Simulation summary

Formula & Symmetry & Functional & Remark & KTaO$_3$–LiTaO$_3$ mixing energy (Pm$\bar{3}$m endmembers as reference) [meV atom⁻¹] \\
\hline
KLiTa$_2$O$_6$ & Fm$\bar{3}$m, cubic & r²SCAN & doubtful: the cell and its end members may not have kept one structure & 3.685 \\